DFT results

rev-vdW-DF2 predicts that the band of the O-H stretch of weakly hydrogen-bonded OH bonded to Si (the lower in wavenumber of 2 such; 4 modes per cell) at the reacting site after the step O-MoOCl3* + NH3 → O-MoOCl2(NH2)* + HCl (earlier: MoOCl4 binds at O-H and loses Cl as HCl) on SiO2(101) (α-cristobalite, 4.9 single silanols/nm²) (lateral cell size 1.6 nm²) (remark: not checked against measurements; the product may have lower forms) has an infrared band strength per cell for out-of-plane polarisation of 170 km/mol. rev-vdW-DF2 predicts that the band of the wag of NH2 bonded to Si (the higher in wavenumber of 2 such; one mode per cell) at the reacting site after the step N-H* + HfCl4 → N-HfCl3* + HCl on NH2/NH-terminated β-Si3N4(10-10) (4.5 NH2 nm⁻², 4.5 NH nm⁻²) (lateral cell size 1.3 nm²) (remark: not checked against measurements; the product may have lower forms) has an infrared band strength per cell for out-of-plane polarisation of 39 km/mol. PBEsol predicts that the band of the wag of SiH2 bonded to C and Ge (mixed with the rock of CH3 bonded to Si; Si-C stretch of CH3 bonded to Si; one mode per cell) at the reacting site after the step SiH3CH3(g) → SiH2CH3* + H* (at neighbouring atoms of two dimers in one row (bare Ge and bare Ge)) on (2×1) reconstruction of clean Si(001) (lateral cell size 2.4 nm²) (remark: not checked against measurements; the product may have lower forms) has an infrared band strength per cell for out-of-plane polarisation of 7.1 km/mol. rev-vdW-DF2 predicts that the band of the bend of OH bonded to Ga and In (the higher in wavenumber of 2 such; one mode per cell) at the reacting site before the step O-H* + Si2Cl6 → O-Si(SiCl3)Cl2* + HCl (SiCl3 = trichlorosilyl) on amorphous InGaZnO4 with 6.9 OH per nm² (1.2 nm² cell) (remark: not checked against measurements; one small patch, and a learned potential made the glass) has an infrared band strength per cell for out-of-plane polarisation of 5.7 km/mol.